According to rMS-RPBEl, Ta$_3$TiC$_2$Pb$_2$ in P3m1 (cell parameters taken from Ta$_3$TiC$_2$Ge$_2$) has a DOS within ~0.2 eV of E$_F$ of 0.339 states/eV per atom.